First-principles data

We ran HSE06 on a Si dangling bond (backed by one Ge, one O and one Si) with added CH3 near the interface of HfO2/SiO2 on Si0.75Ge0.25(001) strained to Si (0.6 Å beneath interface 1 in Si₀.₇₅Ge₀.₂₅, upper (001) Si₀.₇₅Ge₀.₂₅–SiO₂ interface) (remark: one site in one model; shallow levels aren't counted; a lower structure may be missing) and found that its stable charge state q for E_F anywhere in the Si₀.₇₅Ge₀.₂₅ band gap is 0.00 e.
When a Si dangling bond (backed by three O) with added H near the interface of nitrided SiO2 on Si0.75Ge0.25(110) strained to Si (in the amorphous SiO₂, 6.1 Å away from interface 1) is calculated with HSE06 (remark: one site in one model; shallow levels aren't counted; a lower structure may be missing), the stable charge state q for E_F anywhere in the Si₀.₇₅Ge₀.₂₅ band gap is 0.00 e.